DFT results

electron-attachment-induced OH loss from gas-phase SbO(OH) giving SbO⁻ by CCSD(T)//ωB97X-D3(BJ) (remark: not checked against measurements) => thermochemical threshold energy at 0 K 2.23 eV
polar dissociation of an isolated ZrOCl molecule to ZrCl⁺ and O⁻ by electron impact by CCSD(T)//ωB97X-D3(BJ) (remark: not checked against measurements; some of this molecule's thresholds have a large triples correction) => thermochemical threshold energy at 0 K 13.17 eV
gas-phase dissociative electron attachment e⁻ + RhCp(CNMe) → Rh(CNMe) + Cp⁻, CNMe: methyl isocyanide by r2SCAN-D4//ωB97X-D3(BJ) (remark: not checked against measurements; a ground state's spin is unsure) => thermochemical threshold energy at 0 K 1.37 eV
the gas-phase dissociative ionization e⁻ + IrF2Cl → IrF2⁺ + Cl + 2 e⁻ by B2GP-PLYP-D3(BJ)//ωB97X-D3(BJ) (remark: not checked against measurements) => thermochemical threshold energy at 0 K 13.07 eV
gas-phase ion-pair formation e⁻ + IrCp(CO)(NH3) → IrCp(NH3)⁻ (rearranged) + CO⁺ + e⁻ by r2SCAN-D4//ωB97X-D3(BJ) (remark: not checked against measurements) => thermochemical threshold energy at 0 K 16.65 eV
the gas-phase dissociative electron attachment e⁻ + MoCp2Cl2 → MoCpCl2⁻ + Cp by PBE0-D3(BJ)//ωB97X-D3(BJ) (remark: not checked against measurements) => thermochemical threshold energy at 0 K 0.83 eV
gas-phase ion-pair formation e⁻ + W(vinyl)Cl5 → W(vinyl)Cl4⁺ + Cl⁻ + e⁻ by r2SCAN-D4//ωB97X-D3(BJ) (remark: not checked against measurements) => thermochemical threshold energy at 0 K 6.50 eV
gas-phase dissociative electron attachment e⁻ + tBuCOOH → (CH3)3CCO2⁻ + H, parent molecule: pivalic acid by CCSD(T)//ωB97X-D3(BJ) (remark: not checked against measurements) => thermochemical threshold energy at 0 K 1.28 eV
appearance of Cl⁺ from gaseous GeFCl$_{2}$ under electron impact (co-products: GeFCl + 2 e⁻) by r2SCAN-D4//ωB97X-D3(BJ) (remark: not checked against measurements) => thermochemical threshold energy at 0 K 15.04 eV
appearance of I⁺ from gaseous CFI$_{2}$ under electron impact (co-products: CFI + 2 e⁻) by PBE0-D3(BJ)//ωB97X-D3(BJ) (remark: not checked against measurements) => thermochemical threshold energy at 0 K 12.04 eV
gas-phase dissociative electron attachment e⁻ + Nb(NtBu)H → Nb(NtBu) + H⁻ by CCSD(T)//ωB97X-D3(BJ) (remark: not checked against measurements; some of this molecule's thresholds have a large triples correction) => thermochemical threshold energy at 0 K 2.13 eV
gas-phase dissociative ionization e⁻ + Rh(thd)(CO) → Rh(CO) + thd⁺ (rearranged) + 2 e⁻, thd: 2,2,6,6-tetramethyl-3,5-heptanedionato by PBE0-D3(BJ)//ωB97X-D3(BJ) (remark: not checked against measurements) => thermochemical threshold energy at 0 K 9.62 eV
gas-phase EI fragmentation CHF$_{2}$OCH$_{3}$ + e⁻ → [CHF$_{2}$OCH$_{2}$]⁺ + H + 2e⁻, parent molecule: difluoromethyl methyl ether by r2SCAN-D4//ωB97X-D3(BJ) => thermochemical threshold energy at 0 K 11.93 eV
gas-phase dissociative ionization e⁻ + Mo(CO)4(PMe3) → Mo(CO)4 + PMe3⁺ + 2 e⁻ by r2SCAN-D4//ωB97X-D3(BJ) (remark: not checked against measurements) => thermochemical threshold energy at 0 K 9.39 eV
the gas-phase dissociative ionization e⁻ + InMe(OEt) → In(OEt)⁺ + CH3 + 2 e⁻ by CCSD(T)//ωB97X-D3(BJ) (remark: not checked against measurements) => thermochemical threshold energy at 0 K 8.93 eV
gas-phase dissociative ionization e⁻ + Sn(OMe) → Sn⁺ + OCH3 + 2 e⁻ by r2SCAN-D4//ωB97X-D3(BJ) (remark: not checked against measurements) => thermochemical threshold energy at 0 K 10.30 eV
the gas-phase dissociative electron attachment e⁻ + Ni(CO)3(PF3) → Ni(CO)3 + PF3⁻ by r2SCAN-D4//ωB97X-D3(BJ) (remark: not checked against measurements) => thermochemical threshold energy at 0 K 1.50 eV
gas-phase dissociative electron attachment e⁻ + SnCl4(OMe2) → SnCl3(OMe2) + Cl⁻ by PBE0-D3(BJ)//ωB97X-D3(BJ) (remark: not checked against measurements) => thermochemical threshold energy at 0 K -0.16 eV
gas-phase dissociative ionization e⁻ + Zr(NH2)3(NMe2) → Zr(NH2)2(NMe2)⁺ + NH2 + 2 e⁻ by r2SCAN-D4//ωB97X-D3(BJ) (remark: not checked against measurements) => thermochemical threshold energy at 0 K 9.52 eV
polar dissociation of an isolated CF$_{2}$ClI molecule to CFClI⁺ and F⁻ by electron impact by ωB97M-V//ωB97X-D3(BJ) (remark: not checked against measurements) => thermochemical threshold energy at 0 K 9.36 eV
gas-phase EI fragmentation Zr(O)H$_{2}$ + e⁻ → [ZrH$_{2}$]⁺ + O + 2e⁻ by r2SCAN-D4//ωB97X-D3(BJ) (remark: not checked against measurements) => thermochemical threshold energy at 0 K 15.01 eV
gas-phase dissociative electron attachment e⁻ + ZrCl2(OMe)2 → ZrCl2(OMe) + OCH3⁻ by PBE0-D3(BJ)//ωB97X-D3(BJ) (remark: not checked against measurements) => thermochemical threshold energy at 0 K 3.38 eV
gas-phase electron-impact dissociative ionization RuF2(CO)2 + e⁻ → F⁺ + RuF(CO)2 + 2e⁻ by PBE0-D3(BJ)//ωB97X-D3(BJ) (remark: not checked against measurements; a ground state's spin is unsure) => thermochemical threshold energy at 0 K 20.63 eV
electron-attachment-induced SiH$_{3}$ loss from gas-phase Se(SiH$_{3}$)$_{2}$ giving Se(SiH$_{3}$)⁻ by PBE0-D3(BJ)//ωB97X-D3(BJ) (remark: not checked against measurements) => thermochemical threshold energy at 0 K 0.61 eV